DFT results

Q: What does PET-OMAD-S+D3(BJ) (machine-learned potential) give for GaIn3Se3S (#156)?
A: The volume is 25.4 Å³ per atom.

Q: What does LDA give for SnWO5 (tin tungsten oxide) (#107)?
A: The computed smallest direct gap is 2.209 eV.

Task: estimate the PBEsol+U result for NaNdO2 (I41/amd) (remark: not the ground state; doubtful: the cell isn't fully relaxed).
Answer: largest spin moment on one atom 2.911 μB

Task: estimate the MACE-MPA-0 (machine-learned potential) result for Ba3SrTaNbSe9 (P3m1).
Answer: energy of formation -1.32 eV per atom